We ran r2SCAN on Sr2Ag3AuAl4 (space group P-4m2, no. 115) and found that its maximum ρλ over the transport axes is 25.3 ×10⁻¹⁶ Ω m².

We ran HSE06 on BaZrGe3O9 (space group P-6c2, no. 188) and found that its theoretical band gap is 5.61 eV.

We ran r2SCAN on Ba2Pt6ZnGe (space group C2/m, no. 12) and found that its spectral reflectance R(λ) at 450 nm is 52 %, its spectral reflectance R(λ) at 550 nm is 52 %, its spectral reflectance R(λ) at 633 nm is 50 % and its spectral reflectance R(λ) at 650 nm is 49 %.

We ran r2SCAN on Ca3MgNp2N6 (space group C2/m, no. 12) and found that its Np–N nearest-neighbor distance is 2.02 Å, its Mg–N nearest-neighbor distance is 2.19 Å and its Ca–N nearest-neighbor distance is 2.46 Å.